First-principles data

Q: What does a calculation of effective masses (r²SCAN on HSE06's structure, without spin-orbit coupling) give for CuLu2AgSe4 (P3m1)?
A: The average effective mass of holes is 0.727 m0, the m*_DOS,e is 4.001 m0, the effective electron mass m_n* in the direction of lowest mass is 0.481 m0, the vertical energy gap from the conduction band edge to the next band up is 0.23 eV, the m*_DOS,h is 1.321 m0 and the minimum eigenvalue of the hole effective-mass tensor is 0.573 m0.

Q: What does r²SCAN+rVV10 give for PbCs2GeI6 (R-3)?
A: The crystal density is 4.89 g/cc, the E_compound − E_competing phases is 30 meV atom⁻¹ and the energy of cohesion is 2.78 eV per atom.

Q: What does r²SCAN+rVV10 give for Pb3Te2I2 (R-3m)?
A: The total magnetic moment per atom is 0.0 Bohr magnetons per atom.

Task: estimate the a learned potential, quasi-harmonic to first order, on a structure that the potential relaxed and DFT didn't result for Tl3Hg4Pd2Pr (I-4m2).
Answer: orientationally averaged coefficient of linear thermal expansion α at 300 K from a machine-learned interatomic potential 19.2 ×10⁻⁶ K⁻¹, mean Grüneisen constant at 300 K using a machine-learned force field 2.31, thermal pressure coefficient at 300 K from a machine-learning potential 4.08 MPa/K, lattice thermal expansion coefficient (1/a)(da/dT) at 300 K with an ML potential 20.9 ×10⁻⁶ K⁻¹, linear thermal expansion coefficient along the b axis at 300 K from a machine-learned potential 20.9 ×10⁻⁶ K⁻¹ and MLIP-predicted c-axis CTE at 300 K 15.9 ×10⁻⁶ K⁻¹

Task: estimate the DFT (r2SCAN) result for Pt3Mg2LiSb3 (P3m1).
Answer: spectral width of the transparent region above the lowest plasmon frequency 0.00 eV, width of the hyperbolic energy window 0.00 eV, C* (CIE L*C*h) 56, lightness L* 78, a* (CIE 1976 L*a*b*) 13 and b* color value (+ yellow, − blue) 54

Q: What does hybrid DFT (HSE06) give for ThTi2O6 (P-31m)?
A: The optical dielectric constant is 4.71, the minimum optical phonon frequency at q = 0 is 58 cm-1 and the highest Γ-point phonon frequency including LO–TO splitting is 771 cm-1.

Task: estimate the hybrid DFT (HSE06) result for SrBaGe2O6 (C2/c).
Answer: computed band-gap energy 5.1 eV

Q: What does DFT (r2SCAN) give for WCd3Cu4S8 (I-4m2)?
A: The crystal density is 4.80 g/cc, the E_compound − E_competing phases is 71 meV atom⁻¹ and the energy of cohesion is 3.67 eV per atom.